Mo-doped Σ11 (113)[1-10] symmetric tilt grain boundary in fcc Rh, areal solute density 1/0.84 nm⁻²; RPBE (remark: the same calculation in r2SCAN missed its lab check); solute segregation energy to the lowest-energy site from a substitutional site in bulk Rh (negative if bound): -0.01 eV